DFT results

Task: estimate the r2SCAN with HSE06's shift result for amorphous Ge20As26Te49Se5 (remark: a learned potential made the glass).
Answer: refractive index (1550 nm) 3.993

Task: estimate the r2SCAN+rVV10 result for amorphous As50Sb12P8Te30 (remark: a learned potential made the glass).
Answer: ρ 5.292 g/cm3, modulus of elasticity in tension 25.1 GPa, average atomic coordination 2.78, mean bond length ⟨d⟩ 2.612 Å and energy of formation 0.113 eV atom⁻¹

Q: What does r2SCAN with HSE06's shift give for amorphous Ge30Nb26Ta24Hf20 oxide (remark: a learned potential made the glass)?
A: The computed Tauc gap is 4.55 eV and the refractive index (633 nm) is 1.985.

Q: What does r²SCAN give for amorphous Zn52In48 oxide (remark: a learned potential made the glass)?
A: The total dielectric constant (electronic + ionic) is 14.9.

Q: What does HSE06 give for amorphous Ge18Te67.2Se14.8 (remark: a learned potential made the glass)?
A: The computed E_gap (excl. tail states) is 1.40 eV.

Q: What does r2SCAN with HSE06's shift give for amorphous Si0.6La0.4O1.2N0.4 (remark: a learned potential made the glass)?
A: The refractive index (633 nm) is 1.884.

Task: estimate the r²SCAN result for amorphous Si65C8N27 (at.%, 2.417 g/cc) (remark: a learned potential made the glass).
Answer: total dielectric constant (electronic + ionic) 13.4

Q: What does r2SCAN+rVV10 give for amorphous B5C95 (2.781 g/cc) (remark: a learned potential made the glass)?
A: The modulus of elasticity in tension is 509 GPa, the average atomic coordination is 3.50, the mean bond length ⟨d⟩ is 1.512 Å, the energy of formation is 0.620 eV atom⁻¹ and the mean normal stress (positive in compression) is 2.2 GPa.

Q: What does r²SCAN give for amorphous (ZnO)0.519(SiO2)0.317(In2O3)0.058(WO3)0.106 (remark: a learned potential made the glass)?
A: The total dielectric constant (electronic + ionic) is 9.72.

Q: What does r2SCAN with HSE06's shift give for amorphous Si23C20N12H45 (at.%, 2.368 g/cc) (remark: a learned potential made the glass; this method failed a lab check: refractive index)?
A: The refractive index (633 nm) is 2.272.

Q: What does r2SCAN+rVV10 give for amorphous (ZnO)0.55(SnO2)0.45 (remark: a learned potential made the glass)?
A: The ρ is 6.230 g/cm3, the modulus of elasticity in tension is 110 GPa, the mean coordination of the cations is 5.08, the mean bond length ⟨d⟩ is 2.041 Å and the energy of formation is -1.68 eV atom⁻¹.

Task: estimate the r²SCAN result for amorphous Ge16P15Se35Te34 (remark: a learned potential made the glass).
Answer: total dielectric constant (electronic + ionic) 13.9